First-principles data

Calculations on VTaCSe2 (space group P3m1) with RPA@r2SCAN yield an energy of formation of -0.79 eV/atom.
With DFT-HSE06, we obtain for GeSiC2 (space group P-4m2) (at 5 GPa) a computed band gap of 2.31 eV.
With DFT-r2SCAN, we obtain for pyrochlore Sc$_2$Si$_2$O$_7$ (-1% (111) biaxial strain) an energy relative to the unstrained cell of 2.928 meV/atom and a mean in-plane stress, positive in tension of -5.233 GPa.
Calculations on pirquitasite (Ag$_2$ZnSnS$_4$) (space group I$\bar{4}$) with PET-OMAD-S (machine-learned potential) yield a lowest optical phonon at the zone centre (negative if imaginary) of 34.45 cm⁻¹.
With DFT (LDA), we obtain for Li2PbGeSe4 (space group I-42m) a computed band gap of 1.32 eV.
Calculations on H$_2$HgNCl (space group Pmma) with G0W0+BSE yield a binding energy of the lowest direct exciton of 0.572 eV and a refractive index at 589 nm with excitons of 1.927.
With DSH+SOC, we obtain for LaInF$_6$ (space group Fm$\bar{3}$m) a computed band gap of 12.21 eV.
Calculations on Ca$_3$Mg$_2$Cu$_2$As$_4$ (space group P$\bar{3}$m1) with DFT-r2SCAN yield a lattice constant a of 4.235 Å, a lattice constant c of 15.07 Å, a density of 4.227 g/cm³ and a mean distance to the nearest neighbour of 2.668 Å.
With DFT (LDA), we obtain for KSnH (space group Ama2) (-2% (001) biaxial strain) an energy relative to the unstrained cell of 2.746 meV/atom and a mean in-plane stress, positive in tension of -0.890 GPa.
Calculations on Ca$_2$RhN$_2$ (space group I4/mmm) with DFT-r2SCAN yield an energy of formation of -0.71 eV/atom.
With DFT (LDA), we obtain for Sb$_2$Se$_2$Te (space group R$\bar{3}$m) (-2% [0001] uniaxial strain) an energy relative to the unstrained cell of 1.607 meV/atom and a uniaxial stress, positive in tension of -0.931 GPa.
Calculations on CrC (space group Fm-3m) (+0.8% biaxial strain in the (110) plane) with optB88-vdW yield a density of states within about 0.2 eV of the Fermi level of 0.933 states/eV per atom, a mean Fermi velocity of 2.488 10⁵ m/s, a spin polarisation near the Fermi level of 55.56 % and a largest spin moment on one atom of 1.612 μB.
With DFT-HSE06, we obtain for AgB (space group I4/mmm) a density of states within about 0.2 eV of the Fermi level of 0.233 states/eV per atom and a mean Fermi velocity of 9.778 10⁵ m/s.
With DFT (LDA), we obtain for cubic Ca$_2$Sn (space group Fm$\bar{3}$m) an energy of formation of -0.68 eV/atom.
Calculations on BaAlIn3 (space group I4mm) with PET-OMAD-S (machine-learned potential) (remark: without LO-TO splitting) yield a top optical phonon of 273 cm-1.
With MACE-MPA-0 (machine-learned potential), we obtain for Zr$_2$NbAu (space group P4/mmm) a volume of 20.3 Å³/atom.
Calculations on SnHgK2SSe3 (space group Cm) with DFT-PBEsol (remark: doubtful) yield a static permittivity of 11.6.
With DFT-r2SCAN, we obtain for TiCrMo (space group Imma) a density of 7.219 g/cm³, a mean distance to the nearest neighbour of 2.632 Å, a lattice constant a of 4.945 Å, a lattice constant b of 5.153 Å, a lattice constant c of 7.071 Å and a mean distance from Cr to its 6 nearest neighbours of 2.499 Å.
With LAK, we obtain for LiIn$_2$SbTe$_2$ (space group I$\bar{4}$m2) a computed band gap of 0.78 eV.
With PBEsol+DMFT, we obtain for LiTiZnGa (space group Pmmm) a largest lasting moment of a d shell in the paramagnet of 0.269 μB, a largest instantaneous moment of a d shell of 1.716 μB and a mass enhancement of the quasiparticles of 1.218.
With DFT (LDA), we obtain for ScGeSbTe$_4$ (space group R3m) a density of states within about 0.2 eV of the Fermi level of 0.125 states/eV per atom.
With PET-OMat-S (machine-learned potential), we obtain for NdOs2Al2B (space group P4/mmm) (remark: without LO-TO splitting) a top optical phonon of 619 cm-1.
With DFT-PBEsol, we obtain for Sc$_2$TiN$_3$ (space group Immm) (using the Sc$_2$ZrN$_3$ cell parameters) (remark: without LO-TO splitting) a top optical phonon of 526 cm-1.
With DFT-r2SCAN, we obtain for CuZnGaSe$_3$ (space group Cm) an energy of formation of -0.65 eV/atom.
With EV93, we obtain for In3GaTeS3 (space group Pm) a mean electronic relative permittivity of 9.080 and a long-wavelength refractive index (mean over directions) of 3.013.
Calculations on Sc$_2$AgGa$_3$ (space group P3m1) with DFT-r2SCAN yield a volume of 18.4 Å³/atom.
Calculations on KLi$_4$NBr$_2$ (space group R$\bar{3}$m) with DFT-r2SCAN yield a computed smallest direct gap of 1.556 eV.
When unstrained Li2O (Fm-3m) is measured, the refractive index is 1.644 (at 589.3 nm, 293 K). With HSE06+BSE, we obtain for alpha-Li$_2$O (+1% axial strain along [001] at fixed cross-section) a binding energy of the lowest direct exciton of 0.958 eV, an energy of the lowest bright exciton of 6.027 eV and a refractive index at 589 nm with excitons of 1.831.
With DFT-r2SCAN, we obtain for VCrB$_2$ (space group Amm2) a lattice constant a of 2.926 Å, a lattice constant b of 2.971 Å, a lattice constant c of 7.890 Å, a density of 6.030 g/cm³, a mean distance to the nearest neighbour of 1.980 Å and a shortest distance from V to its first shell of neighbours of 2.189 Å.
Calculations on LaCl$_2$I (space group R$\bar{3}$m) with HSE06+D3(BJ) yield a volume of 29.2 Å³/atom.
Calculations on Ra$_3$BaO$_4$ (space group Cmmm) with PET-MAD-S 1.6+D3(BJ) (machine-learned potential) yield a lowest optical phonon at the zone centre (negative if imaginary) of -74.73 cm⁻¹.
Calculations on Ga2CuAgSeSTe2 (space group P1) with MS2 (remark: doubtful: it includes the strain energy of another functional's geometry) yield an energy of formation of -0.32 eV/atom.